DFT results

V₃O₄ (C2/c)
functional: a test of r2SCAN+U's magnetic order (no splitting calculated)
remark: not an altermagnet
mean altermagnetic spin-splitting energy calculated with the HSE06 hybrid functional: 0.000 eV

Ag₃RhHfO₅ (P31m)
functional: r²SCAN
density: 8.11 g/cc
formation energy ΔEcp relative to the most competing phases: 47 meV per atom
E_coh per atom: 4.89 eV atom⁻¹

Ce₂Co₃P₂N₂ (Cmcm)
functional: r2SCAN+rVV10
density: 7.57 g/cc
formation energy ΔEcp relative to the most competing phases: 53 meV per atom
E_coh per atom: 5.61 eV atom⁻¹
density of states at the Fermi level: 0.83 per eV per atom

CuZr₂N₃ (Immm)
functional: r²SCAN
incompressibility: 185 GPa

CuMnSbO₄ (Imma)
functional: r2SCAN+U
formation energy: -1.46 eV atom⁻¹

magnesium metagermanate (P2₁/m)
functional: a fit to the RPA's screening (on r2SCAN's bands)
inverse screening radius: 1.37 Å⁻¹

Fe2AlGe (I4/mmm)
functional: r²SCAN
formation energy: 0.02 eV atom⁻¹

Y4AgGa3 (Imma)
functional: r²SCAN
formation energy: -0.64 eV atom⁻¹